[r²SCAN] Be diffusion along the coincidence interface of Rh(111) with O-terminated α-quartz SiO2(0001), matched at 13:4 surface cells, rotated by 13.9°, SiO2 strained by -1.5% and -1.5% (remark: this method missed its lab check; an idealized interface): E_seg relative to the most stable bulk Rh site (negative = bound) = -3.31 eV
[RPBE] grain boundary diffusion of W along the Σ5 (210)[001] symmetric tilt grain boundary in fcc Rh (remark: the same calculation in r2SCAN missed its lab check): E_seg relative to the most stable bulk Rh site (negative = bound) = -0.06 eV